Computed values

[r2SCAN+rVV10] triclinic Sn2PbCaCl8 [P-1]: average volume of calcium atoms by Bader partitioning = 13.6 Å^3, average volume of lead atoms by Bader partitioning = 25.0 Å^3, average volume of tin atoms by Bader partitioning = 24.1 Å^3, average volume of chlorine atoms by Bader partitioning = 32.8 Å^3
[r2SCAN meta-GGA] rhombohedral GaFe8Hf3 [R3m]: average volume of hafnium atoms by Bader partitioning = 14.0 Å^3, average volume of iron atoms by Bader partitioning = 13.8 Å^3, average volume of gallium atoms by Bader partitioning = 15.8 Å^3
[r2SCAN meta-GGA] HfTi4Zn5 [P4/mmm]: average volume of hafnium atoms by Bader partitioning = 16.4 Å^3, average volume of titanium atoms by Bader partitioning = 12.1 Å^3, average volume of zinc atoms by Bader partitioning = 18.4 Å^3
[r2SCAN+rVV10] monoclinic SnSrBa2Se4 [P2/m]: average volume of barium atoms by Bader partitioning = 27.8 Å^3, average volume of strontium atoms by Bader partitioning = 19.8 Å^3, average volume of tin atoms by Bader partitioning = 25.9 Å^3, average volume of selenium atoms by Bader partitioning = 39.5 Å^3
[r2SCAN+rVV10] C10H16ClCuN4S2 [C2/c]: average volume of nitrogen atoms by Bader partitioning = 10.9 Å^3, average volume of hydrogen atoms by Bader partitioning = 6.3 Å^3, average volume of copper atoms by Bader partitioning = 18.1 Å^3, average volume of carbon atoms by Bader partitioning = 9.6 Å^3, average volume of sulfur atoms by Bader partitioning = 29.7 Å^3, average volume of chlorine atoms by Bader partitioning = 32.2 Å^3
[r2SCAN meta-GGA] orthorhombic Pt3Rh3Cr2 [Pmmm]: average volume of chromium atoms by Bader partitioning = 9.5 Å^3, average volume of rhodium atoms by Bader partitioning = 14.6 Å^3, average volume of platinum atoms by Bader partitioning = 16.9 Å^3
[r2SCAN meta-GGA] Cr2PtN [Pmmn]: average volume of chromium atoms by Bader partitioning = 9.3 Å^3, average volume of platinum atoms by Bader partitioning = 19.0 Å^3, average volume of nitrogen atoms by Bader partitioning = 9.3 Å^3
[r2SCAN meta-GGA] Mg3Rh5Si6 [Pmmn]: average volume of magnesium atoms by Bader partitioning = 5.8 Å^3, average volume of rhodium atoms by Bader partitioning = 21.9 Å^3, average volume of silicon atoms by Bader partitioning = 13.6 Å^3
[r2SCAN+U] Ti3O(PO4)3 [P21/m]: average volume of titanium atoms by Bader partitioning = 7.7 Å^3, average volume of phosphorus atoms by Bader partitioning = 2.8 Å^3, average volume of oxygen atoms by Bader partitioning = 16.1 Å^3
[r2SCAN meta-GGA] tetragonal Ni6Mg2C [P4/mmm]: average volume of magnesium atoms by Bader partitioning = 5.0 Å^3, average volume of nickel atoms by Bader partitioning = 13.7 Å^3, average volume of carbon atoms by Bader partitioning = 8.1 Å^3
[r2SCAN meta-GGA] tetragonal InAu4Ag3 [I4/mmm]: average volume of silver atoms by Bader partitioning = 16.1 Å^3, average volume of gold atoms by Bader partitioning = 19.7 Å^3, average volume of indium atoms by Bader partitioning = 15.9 Å^3
[r2SCAN meta-GGA] TiVWMn [F-43m]: average volume of titanium atoms by Bader partitioning = 9.8 Å^3, average volume of vanadium atoms by Bader partitioning = 11.5 Å^3, average volume of tungsten atoms by Bader partitioning = 20.3 Å^3, average volume of manganese atoms by Bader partitioning = 14.3 Å^3